trigonal ordered Si$_{0.5}$Ge$_{0.5}$C in P3m1, #156 / HSE / calculated VBM–CBM gap 2.62 eV
monoclinic H$_{4}$CrO$_{2}$Cl$_{2}$ in C2/m, #12, moments aligned ↑↑↓ / r²SCAN / max. atomic spin moment m$_{s}$ 3.069 μB / E − E(FM start) -5.127 meV per Cr atom